Computed values

PBEsol ΔSCF on r2SCAN+rVV10 geometries predicts that a C atom (in C8H10O2Ru; bonded to 3 C and Ru; one of 2 alike) of the adsorbed product of the step Ru(dmbd)(CO)3 → Ru(dmbd)(CO)2* + CO (dmbd = 2,3-dimethylbutadiene) on OH-terminated m-HfO2(-111) (terminal OH: 2.3 nm⁻², bridging OH: 2.3 nm⁻²) (0.76 nm⁻² coverage) (remark: not checked against measurements; the product may have lower forms) has a core-level C 1s binding-energy shift (relative to C bonded to 3 C and Ru in gaseous Ru(dmbd)(CO)3) of -1.13 eV.
r2SCAN ΔSCF on r2SCAN+rVV10 geometries predicts that a C atom (bonded to 2 H, N and C; C-N 1.45 Å, C-C 1.53 Å) of intact adsorbed Zr(NEtMe)4 on adsorbate-free Ru(0001) (0.63 nm⁻² coverage) (remark: not checked against measurements; the hole is probably overscreened in this small cell; a charge-transfer final state, so the main line may lie higher) has a core-level C 1s binding-energy shift (relative to C bonded to 2 H, N and C in gaseous Zr(NEtMe)4, after adding the adsorbate-free surface's work function) of 0.36 eV and a final-state (screening) part of the C 1s shift (relative to C bonded to 2 H, N and C in gaseous Zr(NEtMe)4, after adding the adsorbate-free surface's work function) of -1.37 eV.
HSE06 ΔSCF on r2SCAN+rVV10 geometries gives a C atom (in C8H23N4Ta; bonded to 3 H and N; one of 7 alike) of the adsorbed product of the step O-Ta(NMe2)4* + H → O-Ta(NMe2)3(NMeCH2)* + H2 (earlier: Ta(NMe2)5 binds at O-H and loses NMe2 as HNMe2) on (101) face of alpha-cristobalite SiO2 carrying 4.9 hydroxyls per square nanometre as single silanols (0.61 nm⁻² coverage) (remark: not checked against measurements; the product may have lower forms) a C 1s BE shift, ref. C bonded to 3 H and N in gaseous Ta(NMe2)5 of 0.32 eV.
PBEsol ΔSCF on r2SCAN+rVV10 geometries predicts that a C atom (in C5H7O2; bonded to O and 2 C; one of 2 alike) of reacted acetylacetone (enol) (split into C5H7O2 (on Ga) and H (on O)) on bare β-Ga2O3(010) (coverage 0.73 per nm²) (remark: not checked against measurements; the surface is metastable, as it has a lower form; other products may be lower; less sure, as electrons probably drifted into a level that the hole pulls down) has a ΔE_B(C 1s) relative to C bonded to O and 2 C in the free Hacac molecule, C–O 1.25 Å, C–C 1.43–1.50 Å of 0.33 eV.
PBEsol ΔSCF on r2SCAN+rVV10 geometries gives a C atom (bonded to 3 H and In; C-In 2.24 Å; one of 2 alike) of intact adsorbed InMe3 on bare GaN (10-10) substrate (1.01 nm⁻² coverage) (remark: not checked against measurements; at best metastable, as a reacted form is lower) a ΔE_B(C 1s) relative to gas-phase TMIn (C bound to 3 H and In) of -1.22 eV.
r2SCAN ΔSCF on r2SCAN+rVV10 geometries gives a C atom (bonded to H and 2 C; one of 5 alike) of intact adsorbed aniline on amorphous InGaZnO4 surface at a coverage of 6.9 OH per nm² (0.86 nm⁻² coverage) (remark: not checked against measurements; one small patch, and a learned potential made the glass; the surface is metastable, as it has a lower form) a C 1s binding energy shift referenced to the C bonded to H and 2 C in gas-phase C6H5NH2, average of 5 such atoms of -0.09 eV, an initial-state part of the C 1s shift (relative to C bonded to H and 2 C in gaseous aniline, a mean over 5 such atoms) of 0.93 eV and a final-state (screening) part of the C 1s shift (relative to C bonded to H and 2 C in gaseous aniline, a mean over 5 such atoms) of -1.02 eV.
PBEsol ΔSCF on r2SCAN+rVV10 geometries predicts that a C atom (bonded to H and 2 C; one of 3 alike) of intact adsorbed pyridine on p(2×2) asymmetric-dimer reconstruction of clean Si(100) (0.85 nm⁻² coverage) (remark: not checked against measurements; less sure, as electrons probably drifted into a level that the hole pulls down) has a C 1s core-level shift with respect to C with H and 2 C neighbors in free pyridine, mean over 3 such atoms of -0.47 eV.
PBEsol ΔSCF on r2SCAN+rVV10 geometries gives a C atom (in C2H6N; bonded to 3 H and N; one of 2 alike) of the adsorbed product of the step Ta(NMe2)5 → Ta(NMe2)4* + NMe2* on adsorbate-free W(110) (0.88 nm⁻² coverage) (remark: not checked against measurements; the product may have lower forms) a C 1s binding energy plus the adsorbate-free surface's work function, minus the 1s binding energy of C bonded to 3 H and N in gas-phase Ta(NMe2)5 of -0.23 eV.
r2SCAN ΔSCF on r2SCAN+rVV10 geometries predicts that a C atom (in C5H7O2; bonded to 3 H and C; one of 2 alike) of reacted acetylacetone (enol) (split into C5H7O2 (on Zr) and H (on O)) on clean (-111) face of ZrO2 in the monoclinic phase (0.75 nm⁻² coverage) (remark: not checked against measurements; other products may be lower) has a carbon 1s core-level shift relative to C bonded to 3 H and C in acetylacetone vapour, averaged over 2 such atoms of -0.92 eV, an initial-state part of the C 1s shift (relative to C bonded to 3 H and C in gaseous Hacac, a mean over 2 such atoms) of 0.29 eV and a final-state (screening) part of the C 1s shift (relative to C bonded to 3 H and C in gaseous Hacac, a mean over 2 such atoms) of -1.21 eV.
r2SCAN ΔSCF gives carbon-site selenium (Se_{C}) in 4H-carborundum (4H polytype, charge 0, on the C site with 4 Si at 1.88 to 1.90 Å, atom: C with 4 Si at 1.84 to 1.90 Å, 3.2 Å from the defect) (remark: such values missed their lab check) a C 1s XPS chemical shift vs. the equivalent site in the defect-free crystal of 0.30 eV, a C 1s XPS chemical shift vs. the mean of all carbon sites in the defect-free crystal of 0.28 eV, a C 1s initial-state CLS vs. the equivalent site in defect-free bulk of 0.34 eV and a core-hole screening component of the carbon 1s XPS chemical shift vs. the same crystallographic site in the defect-free crystal of -0.04 eV.
PBEsol ΔSCF on r2SCAN+rVV10 geometries predicts that a C atom (in C5H14NSi; bonded to 2 H and N, and to 3 Ti of the surface) of reacted SiMe3(NMe2) (split into C5H14NSi (on Ti) and H (on Ti)) on adsorbate-free Ti(0001) (0.84 nm⁻² coverage) (remark: not checked against measurements; other products may be lower) has a core-level C 1s binding-energy shift (relative to C bonded to 3 H and N in gaseous SiMe3(NMe2), after adding the adsorbate-free surface's work function) of -1.49 eV.
PBEsol ΔSCF on r2SCAN+rVV10 geometries predicts that a C atom (in C11H18OTi; bonded to 3 H and C; one of 5 alike) of the adsorbed product of the step O-H* + O-Ti(C5Me5)(OMe)2* → (O)2Ti(C5Me5)(OMe)* + MeOH (earlier: Ti(C5Me5)(OMe)3 binds at O-H and loses OMe as MeOH) on hydroxylated anatase TiO2(001) surface (4.7 terminal OH/nm²) (0.78 nm⁻² coverage) (remark: not checked against measurements; the real surface's full reconstruction is left out; the product may have lower forms) has a core-level C 1s binding-energy shift (relative to C bonded to 3 H and C in gaseous Ti(C5Me5)(OMe)3) of -0.06 eV.
PBEsol ΔSCF on r2SCAN+rVV10 geometries gives a C atom (in C6H18N3Si; bonded to 3 H and N; one of 6 alike) of the adsorbed product of the step N-H* + SiH(NMe2)3 → N-Si(NMe2)3* + H2 on Si3N4(0001) (β phase, NH2: 6.0 nm⁻², NH: 6.0 nm⁻²) (0.67 nm⁻² coverage) (remark: not checked against measurements; the product may have lower forms) a C 1s core-level shift relative to C bonded to 3 H and N in gas-phase SiH(NMe2)3 of -1.12 eV.
HSE06 ΔSCF on r2SCAN geometries predicts that an iron substitutional (Fe_{C}) in carbon (C) (No. 227) (charge 0, atom: C with 3 C at 1.51 Å and 1 Fe at 1.74 Å, 1.7 Å from the defect) (remark: such values missed their lab check; one k-point can split like atoms by about 0.3 eV) has a ΔE_B(C 1s) relative to the perfect crystal of -1.42 eV.
HSE06 ΔSCF on r2SCAN+rVV10 geometries gives a C atom (in C3H10NOSn; bonded to 3 H and Sn) of the adsorbed product of the step O-SnMe(NMe2)2* + H2O → O-SnMe(NMe2)(OH)* + HNMe2 (earlier: SnMe(NMe2)3 binds at O-H and loses NMe2 as HNMe2) on hydroxylated (0001) slab of wurtzite ZnO (bridging OH: 5.6 nm⁻²) (0.92 nm⁻² coverage) (remark: not checked against measurements; the slab has an unscreened polarization field; the product may have lower forms) a core-level C 1s binding-energy shift (relative to C bonded to 3 H and Sn in gaseous SnMe(NMe2)3) of -2.18 eV.
PBEsol ΔSCF on HSE06 geometries gives a C atom (bonded to 1 P at 1.92 Å and 3 Si at 1.92 to 1.95 Å; bonded to the added P; 1.2 Å into the 4H-SiC from the interface at the Si face (0001) of 4H-SiC) at a Si dangling bond (backed by three C) with P in place of the Si (charge 0; 0.5 Å into the 4H-SiC from the interface at the Si face (0001) of 4H-SiC) in a stack of SiO2 on 4H-SiC(0001) and (000-1) (model 3) (remark: atoms' shifts narrowly missed their lab check; one small model of the interface) a C 1s core-level shift relative to the mean binding energy inside defect-free 4H-SiC of 0.67 eV, a C 1s ΔBE (initial-state part, ref. mean BE inside 4H-SiC without the defect) of 0.75 eV and a C 1s binding energy shift due to final-state effects, relative to the average inside the 4H-SiC with the defect absent of -0.08 eV.
HSE06 ΔSCF on r2SCAN+rVV10 geometries gives a C atom (bonded to H and 2 C; one of 3 alike) of intact adsorbed pyridine on AlN(0001) with 0.75 F per top-layer Al atom (1.00 nm⁻² coverage) (remark: not checked against measurements; the slab has an unscreened polarization field; a bond of the surface opens) a C 1s core-level shift with respect to C with H and 2 C neighbors in free pyridine, mean over 3 such atoms of -0.03 eV.
HSE06 ΔSCF on r2SCAN+rVV10 geometries predicts that a C atom (bonded to 3 H and N; one of 2 alike) of intact adsorbed SiMe3(NMe2) on pristine (0001) facet of hexagonal-phase La2O3 (0.83 nm⁻² coverage) (remark: not checked against measurements; a little less sure, as it converged slowly) has a C 1s binding energy shift vs. C bound to 3 H and N in gas-phase DMATMS of -0.66 eV.
r2SCAN ΔSCF on r2SCAN+rVV10 geometries predicts that a C atom (in C12H33HfN4; bonded to 2 H, N and C; C-N 1.46 Å, C-C 1.53 Å; one of 3 alike) of reacted Hf(NEtMe)4 (turned into C12H33HfN4 (with H from the slab, on O)) on amorphous Al2O3 with 7.2 OH per nm² (coverage 0.45 per nm²) (remark: not checked against measurements; one small patch, and a learned potential made the glass; the surface is metastable, as it has a lower form; other products may be lower) has a C 1s binding energy shift relative to C bonded to 2 H, N and C in gas-phase Hf(NEtMe)4 of -0.03 eV.
r2SCAN ΔSCF on r2SCAN+rVV10 geometries predicts that a C atom (in C4H10N; bonded to 2 H, N and C; one of 2 alike) of the adsorbed product of the step Ta(NtBu)(NEt2)3 → Ta(NtBu)(NEt2)2* + NEt2* on bare TiN (100) substrate (0.86 nm⁻² coverage) (remark: not checked against measurements; the product may have lower forms; the hole is probably overscreened in this small cell) has a core-level C 1s binding-energy shift (relative to C bonded to 2 H, N and C in gaseous Ta(NtBu)(NEt2)3, a mean over 6 such atoms, after adding the adsorbate-free surface's work function) of -1.74 eV and a final-state (screening) part of the C 1s shift (relative to C bonded to 2 H, N and C in gaseous Ta(NtBu)(NEt2)3, a mean over 6 such atoms, after adding the adsorbate-free surface's work function) of -1.63 eV.
PBEsol ΔSCF on r2SCAN+rVV10 geometries predicts that a C atom (bonded to 3 H and N; C-N 1.38 Å; one of 3 alike) of intact adsorbed Al(NMe2)3 on 0.25 ML O(fcc)/Ir(111)-(2×2) (0.98 nm⁻² coverage) (remark: not checked against measurements) has a core-level C 1s binding-energy shift (relative to C bonded to 3 H and N in gaseous Al(NMe2)3, after adding the adsorbate-free surface's work function) of -0.57 eV.
r2SCAN ΔSCF on r2SCAN+rVV10 geometries predicts that a C atom (in C5H4; bonded to H and 2 C, and to 2 Mo of the surface; one of 2 alike) of the adsorbed product of the step C5H5* → C5H4* + H* (earlier: Cp is adsorbed alone) on adsorbate-free Mo(110) (0.89 nm⁻² coverage) (remark: not checked against measurements; the product may have lower forms) has a core-level C 1s binding-energy shift (relative to C bonded to H and 2 C in gaseous CpH, C-C 1.35 to 1.46 Å, after adding the adsorbate-free surface's work function) of -1.04 eV, an initial-state part of the C 1s shift (relative to C bonded to H and 2 C in gaseous CpH, C-C 1.35 to 1.46 Å, after adding the adsorbate-free surface's work function) of 2.12 eV and a final-state (screening) part of the C 1s shift (relative to C bonded to H and 2 C in gaseous CpH, C-C 1.35 to 1.46 Å, after adding the adsorbate-free surface's work function) of -3.16 eV.
r2SCAN ΔSCF on r2SCAN+rVV10 geometries gives a C atom (bonded to H and 2 C, and to Cu of the surface; one of 2 alike) of intact adsorbed ScCp3 on adsorbate-free Cu(111) (1.14 nm⁻² coverage) (remark: not checked against measurements; partly dissociated, with a bond stretched by over 18%) a core-level C 1s binding-energy shift (relative to C bonded to H, 2 C and Sc in gaseous ScCp3, after adding the adsorbate-free surface's work function) of -0.53 eV, an initial-state part of the C 1s shift (relative to C bonded to H, 2 C and Sc in gaseous ScCp3, after adding the adsorbate-free surface's work function) of 1.72 eV and a final-state (screening) part of the C 1s shift (relative to C bonded to H, 2 C and Sc in gaseous ScCp3, after adding the adsorbate-free surface's work function) of -2.25 eV.
RPBE ΔSCF on r2SCAN+rVV10 geometries predicts that a C atom (bonded to 2 H, O and C) of intact adsorbed EtOH on adsorbate-free Ta(110) (0.81 nm⁻² coverage) (remark: not checked against measurements; at best metastable, as a reacted form is lower) has a core-level C 1s binding-energy shift (relative to C bonded to 2 H, O and C in gaseous EtOH, after adding the adsorbate-free surface's work function) of -1.10 eV.